DFT results

Task: estimate the MS1 result for Mn4N (Pm-3m).
Answer: density of states within about 0.2 eV of the Fermi level 0.955 states/eV per atom, spin polarisation near the Fermi level 51.84 % and largest spin moment on one atom 2.980 μB
As measured, Mn4N (Pm-3m) has an ordered moment of 3.7 μB (for Mn, 300 K, corner Mn site, neutron diffraction).

Q: What does GGA-PBEsol give for rhombohedral GaTi₂N (R3̄m)?
A: The density of states within about 0.2 eV of the Fermi level is 0.430 states/eV per atom, the mean Fermi velocity is 3.155 10⁵ m/s, the shear modulus (Hill average) is 103.5 GPa, the Young's modulus (Hill average) is 257.3 GPa, the elastic constant C11 is 322.8 GPa and the elastic constant C12 is 79.70 GPa.

Q: What does vdW-DF3-opt2 give for tetragonal Zr₅S₄ (I4/m)?
A: The density of states within about 0.2 eV of the Fermi level is 0.734 states/eV per atom.

Q: What does GGA-PBEsol give for rhombohedral GeSn₆C (R3m) (pressurized to 4 GPa)?
A: The density of states within about 0.2 eV of the Fermi level is 0.337 states/eV per atom.